Crystal	Space group	Theory	Eg (DFT, rock-salt phase) [eV]
wurtzite GaAs	P63mc	the relaxation of a second structure type (r²SCAN)	0.00